| compound | system | functional | remark | O K-edge absorption threshold (taken at a cross-section of 0.25 Mb) [eV] | center of mass of the O K-edge XAS spectrum between 528 and 548 eV [eV] | O K-edge XAS peak position (1st of 4 peaks) [eV] | E_peak (O K-edge XAS, 2nd of 4 peaks) [eV] | O K-edge absorption peak energy (3rd of 4 peaks) [eV] | E_peak (O K-edge XAS, peak 4 of 4) [eV] |
|---|---|---|---|---|---|---|---|---|---|
| a-InGaZnO4 (low density, 5.53 g/cc) | O atom (neighbours Zn at 1.92 Å (which has 4 O), Zn at 1.96 Å (4 O), Zn at 2.01 Å (4 O), Ga at 2.08 Å (5 O)), pristine structure from quench run 6, 1 eV line broadening, absolute energy scale set by the measured peak of ZnO | LAK with a full core hole on r2SCAN geometries | such values missed their lab check; a learned potential made the glass | 531.96 | 538.76 | 534.1 | 537.6 | 539.1 | 543.1 |